DFT results

- In in I4/mmm, Bi substituting for In, 1 in 32: LDA D(E) averaged from about 0.4 eV below to about 0.4 eV above EF 0.423 states/eV per atom